r2SCAN+rVV10 gives ordered PdSe0.75S1.25 (space group P3m1, no. 156) (remark: doubtful: it includes the strain energy of another functional's geometry) an energy of mixing from PdSe2 and PdS2 in the P-3m1 structure of 4.785 meV/atom.
r2SCAN+rVV10 gives Pd4Se7S (space group P3m1) (remark: doubtful: it includes the strain energy of another functional's geometry) an energy of mixing from PdSe2 and PdS2 in the P-3m1 structure of 2.162 meV/atom.